* Rh5Cd2SiB2 (P4/mbm): DFT-r2SCAN formation energy per atom -0.49 eV/atom
* PdPbBi (F-43m): DFT-r2SCAN formation energy per atom -0.19 eV/atom